Simulation summary

compound & space group & theory & result \\
\hline
orthorhombic GaLi$_3$As$_2$ & Ibam & r2SCAN meta-GGA & Ga 4s orbital occupancy per atom 1.0; VBM-referenced center of mass of the occupied Ga 4s partial DOS -7.02 eV; Ga 4p orbital occupancy per atom 2.0; As 4s orbital occupancy per atom 1.6; VBM-referenced center of mass of the occupied As 4s partial DOS -10.13 eV; As 4p orbital occupancy per atom 4.3 \\
monoclinic In$_3$Au$_4$Ag$_2$ & C2/m & r2SCAN meta-GGA & Ag 4d orbital occupancy per atom 9.8; DOS-weighted average of E − E$_F$ over occupied Ag 4d states -4.81 eV; Au 5d orbital occupancy per atom 9.7; DOS-weighted average of E − E$_F$ over occupied Au 5d states -4.88 eV; In 5s orbital occupancy per atom 1.4; DOS-weighted average of E − E$_F$ over occupied In 5s states -5.80 eV \\
Sr2CeNpS6 & P21/c & r2SCAN+rVV10 & energy above the convex hull 45 meV per atom; E$_{coh}$ 5.30 eV per atom; ρ 4.71 g/cc; DFT+SOC formation energy -2.140 eV per atom \\
orthorhombic RuCs$_2$Br$_2$F$_4$ & Fmmm & r2SCAN+rVV10 shifted to the HSE06 gap & index of refraction along a at a wavelength of 589 nm 2.12; n (E ∥ b, λ = 589 nm) 1.74; n (E ∥ c, λ = 589 nm) 1.70 \\
monoclinic InMnIBr$_4$ & C2/m & r2SCAN+U+rVV10 & nearest-neighbour In–Br distance 2.46 Å; nearest-neighbour Mn–Br distance 2.58 Å; nearest-neighbour Mn–I distance 2.70 Å \\
cubic RhMnTiHf & F$\bar{4}$3m & r2SCAN meta-GGA & Hf 5d orbital occupancy per atom 3.1; DOS-weighted average of E − E$_F$ over occupied Hf 5d states -2.90 eV; Ti 3d orbital occupancy per atom 2.8; DOS-weighted average of E − E$_F$ over occupied Ti 3d states -2.34 eV; Mn 3d orbital occupancy per atom 6.1; DOS-weighted average of E − E$_F$ over occupied Mn 3d states -1.48 eV \\
trigonal Pa$_2$BiTl$_3$O$_9$ & P$\bar{3}$m1 & r2SCAN meta-GGA & calculated smallest valence-to-conduction band separation at the same k-point 1.46 eV; calculated band gap including spin-orbit coupling 1.47 eV \\
KCdInBr6 & P-31c & r2SCAN+rVV10 & In 5p orbital occupancy per atom 1.5; Br 4p orbital occupancy per atom 5.5; VBM-referenced center of mass of the occupied Br 4p partial DOS -1.13 eV \\
orthorhombic Zn$_3$Ir$_2$Sr & Cmcm & r2SCAN meta-GGA & nearest-neighbour Ir–Zn distance 2.51 Å; nearest-neighbour Sr–Zn distance 3.06 Å \\
cubic CrMo$_2$Ti & F$\bar{4}$3m & r2SCAN meta-GGA & titanium 3d density of states at the Fermi energy per eV per titanium atom 0.78; molybdenum 4d density of states at the Fermi energy per eV per molybdenum atom 0.47; chromium 3d density of states at the Fermi energy per eV per chromium atom 0.97 \\
rhombohedral Pt$_{10}$Na$_3$Si$_5$ & R32 & r2SCAN meta-GGA & modulus of rigidity 33.8 GPa; Young's modulus E 94.3 GPa; Poisson's ratio (μ) 0.39; ρ 11.8 g/cc; inverse volume compressibility 141 GPa; universal anisotropy index (5G_V/G$_R$ + K$_V$/K$_R$ − 6) 3.6 \\
tetragonal Cu$_2$LuLaO$_2$S$_2$ & P4mm & r2SCAN shifted to the HSE06 gap & calculated E$_{onset}$ − E$_g$ 0.06 eV; optical absorption edge at 10 μm⁻¹ (direct transitions only) 3.57 eV; direct-transition absorption coefficient α(589 nm) 0.00 per μm; ideal solar cell efficiency for a 0.5 μm thick absorber with direct absorption only 11.9 % \\